| formula | symmetry | functional | V/N [Å³ per atom] |
|---|---|---|---|
| zinc titanium tin oxide Zn₂TiSnO₆ | R3 | PET-OMat-S+D3(BJ) (machine-learned potential) | 11.0 |
| strontium lead titanium oxide SrPbTi₂O₆ | I4̄2m | MACE-MPA-0 (machine-learned potential) | 12.4 |